First-principles data

tetragonal Ru₂Rh in I4/mmm, No. 139 by HSE06 -> calculated band gap 0.0 eV
AuCoP in P4/nmm by PET-OMat-S (machine-learned potential) -> lowest optical phonon at the zone centre (negative if imaginary) 15.87 cm⁻¹
hexagonal NaBrF₂ in P6₃/mmc, No. 194, under 4 GPa pressure by GW (G0W0 from r²SCAN) -> calculated smallest direct gap 5.169 eV
monoclinic Cu₂B₂STe₂Se in C2, No. 5 by r²SCAN -> calculated smallest direct gap 1.139 eV